First-principles data

[GGA-PBE] CdMgSn2O6 (cadmium magnesium tin oxide) (space group R3, no. 146), -2.4% biaxial strain in the (11-20) plane: harmonic average of the effective mass of holes over crystal directions = 2.186 m₀, elastic strain energy = 10.37 meV per atom, average in-plane stress (tensile positive) = -5.706 GPa